## CdCu (No. 62)
SG4 results
remark: doubtful
electronic DOS in a window of about ±0.2 eV centered on the Fermi energy: 0.285 states/eV per atom

## CoIrNbRu (No. 47), biaxially strained by +1.6% in the (001) plane, cell otherwise fixed
HSE results
electronic DOS in a window of about ±0.2 eV centered on the Fermi energy: 0.482 states/eV per atom
mean carrier speed at the Fermi energy: 5.778 10⁵ m/s
strain-induced change in total energy: 14.56 meV per atom
mean in-plane stress σ_∥ (positive = tensile): 10.34 GPa